Crystal	Symmetry	Functional	Average nearest-neighbor distance around Ga (CN = 4) [angstrom]
In3Ga2AsSb4	Cm	DFT (PBE)	2.681